Calculated properties

| Compound | Symmetry | Functional | Enthalpy of mixing ΔH_mix from the P63mc end members MgSe and BeSe [meV/atom] |
|---|---|---|---|
| BeMgSe₂ | Pmc2₁, No. 26 | PET-OMat-S+D3(BJ) (machine-learned potential) | 54.61 |